According to rigid-ion Morse (force field), spinel nickel germanate (+0.8% biaxial strain in the (001) plane) has an energy difference ΔE with respect to the unstrained lattice of 1.097 meV atom⁻¹ and a direction-averaged in-plane stress σ<sub>ip</sub> (positive for tension) of 2.142 GPa. At the PBE level, S<sub>7</sub>SeSn<sub>4</sub> (R3m) (+0.75% uniaxial strain along [1-100]) shows an energy difference ΔE with respect to the unstrained lattice of 0.233 meV atom⁻¹ and an applied uniaxial stress (σ > 0 for tension) of 0.448 GPa. According to PET-OMat-S (machine-learned potential), NbTaTi<sub>2</sub>W<sub>4</sub> (P2/m) (+1.5% uniaxial strain along [100], other dimensions held) has an energy difference ΔE with respect to the unstrained lattice of 3.238 meV atom⁻¹ and an applied uniaxial stress (σ > 0 for tension) of 4.092 GPa. At the GFN1-xTB (tight binding) level, MoS<sub>4</sub>W (P-6m2) (+1.5% biaxial strain in the (0001) plane) (remark: doubtful: it relaxed to a cell whose proportions differ from the given one's by over 8%) shows an energy difference ΔE with respect to the unstrained lattice of 5.030 meV atom⁻¹ and a direction-averaged in-plane stress σ<sub>ip</sub> (positive for tension) of 3.035 GPa. At the rev-vdW-DF2 level, gamma-GeTe (Pnma) (+1% biaxial strain in the (001) plane) shows an energy difference ΔE with respect to the unstrained lattice of 1.387 meV atom⁻¹ and a direction-averaged in-plane stress σ<sub>ip</sub> (positive for tension) of 0.833 GPa. At the LDA level, Hg<sub>2</sub>Te<sub>3</sub>Zn (Imm2) (+3% uniaxial strain along [010], other dimensions held) shows an energy difference ΔE with respect to the unstrained lattice of 6.631 meV atom⁻¹ and an applied uniaxial stress (σ > 0 for tension) of 2.208 GPa. According to SevenNet-l3i5 (machine-learned potential), AsNi<sub>2</sub>P (C2/m) (+0.8% biaxial strain in the (100) plane) has an energy difference ΔE with respect to the unstrained lattice of 1.143 meV atom⁻¹ and a direction-averaged in-plane stress σ<sub>ip</sub> (positive for tension) of 1.707 GPa. According to PET-MAD-S 1.6 (machine-learned potential), Ag<sub>3</sub>AsSe<sub>3</sub> (R3c) (-3% biaxial strain in the (0001) plane, other dimensions held) has an energy difference ΔE with respect to the unstrained lattice of 9.451 meV atom⁻¹ and a direction-averaged in-plane stress σ<sub>ip</sub> (positive for tension) of -2.189 GPa. According to PET-OMat-S (machine-learned potential), CdS<sub>6</sub>Zn<sub>5</sub> (P3m1) (+3% biaxial strain in the (0001) plane, other dimensions held) has an energy difference ΔE with respect to the unstrained lattice of 16.85 meV atom⁻¹ and a direction-averaged in-plane stress σ<sub>ip</sub> (positive for tension) of 3.996 GPa. According to GFN1-xTB (tight binding), 2H-silicon carbide (P6<sub>3</sub>mc) (-2% uniaxial strain along [1-100]) has an energy difference ΔE with respect to the unstrained lattice of 5.065 meV atom⁻¹ and an applied uniaxial stress (σ > 0 for tension) of -7.165 GPa. According to SevenNet-0 (machine-learned potential), Cd<sub>4</sub>S<sub>6</sub>Si (Cc) (+3.6% shear strain between [010] and [100]) has an energy difference ΔE with respect to the unstrained lattice of 1.407 meV atom⁻¹ and a shear stress τ of 0.516 GPa. At the PET-OMAD-S (machine-learned potential) level, CsCu<sub>2</sub>Hf<sub>2</sub>N<sub>4</sub>Rb (I-42m) (+0.5% biaxial strain in the (001) plane) shows an energy difference ΔE with respect to the unstrained lattice of 0.623 meV atom⁻¹ and a direction-averaged in-plane stress σ<sub>ip</sub> (positive for tension) of 1.105 GPa.